compound	case	theory	remark	s-projected atomic spin population (PAW sphere) [electrons]	atomic p spin population (PAW sphere) [electrons]	d-orbital spin population in the atom's PAW sphere [electrons]
InGaZnO₄ in a low-density amorphous state at 5.24 g/cm³	Zn atom (neighbours O at 1.97, 1.99, 2.02 and 2.09 Å; nearest metal Ga at 2.92 Å; 3.9 Å from the defect) at an O vacancy (charge +1; the missing O was bonded to 1 In, 1 Ga and 1 Zn; nearest metals Ga at 1.6 Å, Zn at 2.4 Å, In at 3.3 Å, Zn at 3.3 Å and Zn at 3.4 Å)	r2SCAN	a learned potential made the glass; this form is never the stable one in HSE06	0.004	0.000	0.003